## Sc3PbC in Pm-3m
r²SCAN results
ω$_{max}$: 550 1/cm
mean phonon frequency: 244 1/cm
Debye temperature from the mean phonon frequency: 469 K
largest phonon DOS gap: 116 1/cm
zero-point vibrational energy (ZPVE): 45.4 meV atom⁻¹
constant-volume specific heat (Cv, 298 K): 0.306 kJ/(kg K)

## MoAl$_{4}$ in Cm
r²SCAN results
ω$_{max}$: 434 1/cm
mean phonon frequency: 252 1/cm
Debye temperature from the mean phonon frequency: 483 K
largest phonon DOS gap: 0 1/cm
zero-point vibrational energy (ZPVE): 46.8 meV atom⁻¹
constant-volume specific heat (Cv, 298 K): 0.536 kJ/(kg K)